{"compound": "Ni3Pt", "space_group": "R-3m", "method": "GGA-PBEsol", "formation energy [eV/atom]": 0.04}
{"compound": "Hf5Sb3", "space_group": "Fmmm", "system": "neutral H in an interstitial position (H(i)), calculated in a cell of 32 atoms", "method": "r²SCAN", "largest shift of a host atom [Å]": 0.073}
{"compound": "Zr2Ti2C3", "space_group": "C2/m", "system": "(001) surface, 5.3 Å film", "method": "HSE", "density of states within about 0.2 eV of the Fermi level [states/eV per atom]": 0.479}
{"compound": "SnIr2U2(100) surface", "space_group": "P4/mbm", "system": "11.4 Å thin film", "method": "GGA-PBEsol", "density of states within about 0.2 eV of the Fermi level [states/eV per atom]": 2.221, "spin polarisation near the Fermi level [%]": 60.08, "largest spin moment on one atom [μB]": 1.917}
{"compound": "InBiTe2", "space_group": "R3m", "system": "(11-20) surface, 11.0 Å film", "method": "TASK", "electron affinity [eV]": 3.31}
{"compound": "Nb2FePtSn2", "space_group": "I-42d", "system": "neutral Nb vacancy, 24-atom cell", "method": "HSE", "theoretical gap between filled and empty levels [eV]": 0.000, "net spin moment of the cell [μB]": 5, "largest spin moment on one atom [μB]": 2.641}
{"compound": "Hf2MgC", "space_group": "P63/mmc", "system": "neutral Hf-site vacancy (VHf), 32-atom supercell, referenced to the pure elements", "method": "r2SCAN+rVV10", "remark": "doubtful: it includes the strain energy of another functional's geometry", "formation energy [eV]": 4.61}
{"compound": "NiCo2Fe3", "space_group": "P4mm", "method": "MEAM (force field)", "elastic constant C44 [GPa]": 90.57, "Poisson's ratio (Hill average)": 0.345, "longitudinal speed of sound in a polycrystal [km/s]": 5.851, "transverse speed of sound in a polycrystal [km/s]": 2.847, "elastic Debye temperature [K]": 422.6}
{"compound": "galena (PbS)", "system": "Ir atom occupying a Pb lattice site (IrPb), doped with 6.25% iridium", "method": "r²SCAN", "remark": "doubtful", "net spin moment of the cell [μB]": 1, "largest spin moment on one atom [μB]": 0.296}
{"compound": "Ag3Pd5", "space_group": "Cmmm", "method": "r²SCAN", "elastic Debye temperature [K]": 263.5}
{"compound": "ramsdellite-type TiO2(100) surface", "system": "18.8 Å thin film", "lab value": "TiO2 (rutile, P42/mnm): electron affinity = 3.9 eV (approximate)", "method": "MS2", "electron affinity [eV]": 5.09}
{"compound": "CrRbI3(100) surface", "space_group": "C2/m", "system": "20.4 Å thin film", "method": "r²SCAN", "mean distance to the nearest neighbour [Å]": 2.961, "distance between the film's outermost nuclei [Å]": 18.39, "shortest distance between two atoms [Å]": 2.753}
{"compound": "Ag5Pt4", "space_group": "I4/mmm", "system": "neutral Pt-site vacancy (VPt), supercell of 27 atoms, under silver-rich conditions", "method": "optB88-vdW", "remark": "doubtful: it includes the strain energy of another functional's geometry", "formation energy [eV]": 0.77}
{"compound": "La2Pd5P2", "space_group": "P4/mmm", "system": "neutral P interstitial, 36-atom cell", "method": "r²SCAN", "largest shift of a host atom [Å]": 1.053}
{"compound": "ordered Si0.5Ge0.25Sn0.25", "space_group": "I212121", "system": "P atom occupying a Si lattice site (PSi) (next to 2 Ge and 2 Si), 1 out of 16", "method": "GGA-PBEsol", "substitution energy [eV]": 0.29}
{"compound": "AgPdSc2", "space_group": "P4/mmm", "system": "neutral Ag-site vacancy (VAg), 32-atom supercell, referenced to the pure elements", "method": "GGA-PBEsol", "formation energy [eV]": 1.40}
{"compound": "beta-RbCrCl3", "space_group": "C2/m", "method": "PBEsol+DMFT", "remark": "not the ground state", "theoretical band gap [eV]": 2.00}
{"compound": "NbTi4HfN6", "space_group": "P4mm", "system": "neutral antisite Ti on the Nb sublattice (TiNb), 48-atom supercell, referenced to the pure elements", "method": "rev-vdW-DF2", "remark": "doubtful: it includes the strain energy of another functional's geometry", "formation energy [eV]": -1.61}
{"compound": "ZrVSb", "system": "(100) film, about 8 Å thick (on the ordered crystal's own axes), with P for the outermost Sb", "method": "r²SCAN", "remark": "doubtful", "spin polarisation near the Fermi level [%]": 0.55, "largest spin moment on one atom [μB]": 2.453}
{"compound": "ordered LaP0.8Sb0.2(100) surface", "space_group": "C2/m", "system": "18.6 Å thin film", "method": "OFR2", "density of states within about 0.2 eV of the Fermi level [states/eV per atom]": 0.179}
{"compound": "CoZrHf2", "space_group": "Cmc21", "method": "HSE", "volume [Å³/atom]": 19.5}
{"compound": "Au2YMg", "space_group": "Fm-3m", "system": "Cd atom occupying a Mg lattice site (CdMg), 1 out of 8", "method": "GGA-PBEsol", "substitution energy [eV]": 0.36}
{"compound": "NiCoB", "space_group": "Fdd2", "method": "PBEsol+SOC", "density of states within about 0.4 eV of the Fermi level [states/eV per atom]": 0.888}
{"compound": "stannite SnFeCu2S4(100) surface", "system": "5.4 Å thin film", "method": "DFT-LDA", "remark": "not the ground state", "surface energy [J/m2]": 0.95}
{"compound": "V3C(010) surface", "space_group": "Cmcm", "system": "12.6 Å thin film", "method": "r2SCAN+rVV10", "work function [eV]": 4.45}
{"compound": "Cd3Zn4S7", "space_group": "Cm", "system": "neutral Zn vacancy (site 2 of 4), 28-atom cell", "method": "MS1", "remark": "doubtful: the moment doesn't fit the electron count, so bands are partly filled on this k-mesh", "net spin moment of the cell [μB]": 1.663, "largest spin moment on one atom [μB]": 0.259}
{"compound": "CrKSeTe(11-20) surface", "space_group": "R3m", "system": "3.9 Å thin film", "method": "GGA-PBEsol", "surface energy [J/m2]": 0.35}
{"compound": "BiNbZr2(110) surface", "space_group": "P4/mmm", "system": "7.8 Å thin film", "method": "HSE", "work function [eV]": 4.06}
{"compound": "SnVHf2S8", "space_group": "P2/m", "system": "neutral Hf-site vacancy (v(Hf)), calculated in a cell of 36 atoms", "method": "r2SCAN+D3(BJ)", "mean outward shift of the defect site's first shell of neighbours [Å]": 0.005, "largest shift of a host atom [Å]": 0.474}
{"compound": "GaIr2CaSi(100) surface", "space_group": "P4/nmm", "system": "4.1 Å thin film", "method": "r²SCAN", "surface energy [J/m2]": 1.57}
{"compound": "VTaC2", "space_group": "P3", "system": "Nb substituting for Ta (site 3 of 3), 1 in 9", "method": "HSE12s+SOC", "density of states within about 0.4 eV of the Fermi level [states/eV per atom]": 0.357}
{"compound": "OsK2CsO4", "space_group": "I-4m2", "method": "r²SCAN", "net magnetic moment [μB/atom]": 0.12}